Computed values

TlCdFI₂ (space group P2₁/m) by vdW-DF3-opt1 -> hole effective mass (harmonic mean over directions) 0.586 mₑ